compound; symmetry; theory; reflection dip wavelength λ_dip [nm]; dip reflectance [%]
TaRh2Zn; Fm-3m; r²SCAN; 520; 37
HfRuIrZn; F-43m; r²SCAN; 470; 35
ZnAl2; Pnma; r²SCAN; 690; 73
Ca2Au3Zn5; P-4m2; r²SCAN; 660; 71